epsilon-Bi2O3 in Pccn, orthorhombic, C dopant on an O site (C_O), site multiplicity 8, Wyckoff letter e, coordinates 0.13 0.06 0.83
functional: DD-RSH-CAM
remark: further charges may be stable
transition level above valence band (+4/-2): 3.09 eV
transition level below conduction band (+4/-2): 0.86 eV

YCu2O4 in I4_1/a, tetragonal, (211)-oriented surface, outermost layer O, subsurface YO2, from the bulk band edges
functional: HSE06
ionization energy: 6.5 eV

Sr2CoSbO6 in C2/m, monoclinic, Sr vacancy (V_Sr) diffusion, ion charge: 2, path: the easiest that leads in all three directions
functional: r2SCAN+U on a learned potential's paths
migration barrier in all three directions: 3.74 eV

Ba3CrO5 in I4/mcm, tetragonal, (112)-oriented surface, outermost layer a half-occupied layer of Ba, subsurface O
functional: r2SCAN+U
surface energy: 0.8 J/m2